DFT results

According to transition-state theory on optB88-vdW//r2SCAN+rVV10, tricarbonyl(trimethylenemethane)ruthenium adsorbed on a full inhibitor layer of (3-aminopropyl)triethoxysilane (bound by APTES + H* → SiC7H18NO2* + C2H6O; 1.4 per nm²), less one molecule per cell, on a-SiO2 with a surface OH coverage of 4.1 per nm² (in-plane cell area 1.45 nm², pressure of the gas 10 Pa) (remark: not checked against measurements; one patch of a glass that a learned potential made; the slab has a lower form; with estimated vibrations) has a log10 of the equilibrium fractional coverage by the intact molecule at 250 °C, ignoring reactions of -5.0.